Simulation summary

melt-quenched amorphous Ge<sub>13</sub>As<sub>24</sub>Te<sub>63</sub> | r²SCAN with HSE06's shift (remark: a learned potential made the glass) | refractive index at 1550 nm 4.245
melt-quenched amorphous Ge<sub>49</sub>Si<sub>8</sub>Te<sub>29</sub>Se<sub>14</sub> | r²SCAN with HSE06's shift (remark: a learned potential made the glass) | refractive index at 1550 nm 4.073
melt-quenched amorphous Sb<sub>29</sub>Te<sub>71</sub> | r²SCAN with HSE06's shift (remark: a learned potential made the glass) | refractive index at 1550 nm 5.004
melt-quenched amorphous Ge<sub>34</sub>As<sub>35</sub>S<sub>31</sub> | r²SCAN with HSE06's shift (remark: a learned potential made the glass) | refractive index at 1550 nm 3.522
melt-quenched amorphous Ge<sub>37</sub>Si<sub>24</sub>S<sub>39</sub> | r²SCAN with HSE06's shift (remark: a learned potential made the glass) | refractive index at 1550 nm 3.223
amorphous Si24S53Se13Te10 | r²SCAN with HSE06's shift (remark: a learned potential made the glass) | refractive index at 1550 nm 2.131
melt-quenched amorphous Si<sub>11</sub>Sb<sub>7</sub>Te<sub>55</sub>Se<sub>27</sub> | r²SCAN with HSE06's shift (remark: a learned potential made the glass) | refractive index at 1550 nm 3.948
amorphous Si26Ge24Te26Se24 | r²SCAN with HSE06's shift (remark: a learned potential made the glass) | refractive index at 1550 nm 3.139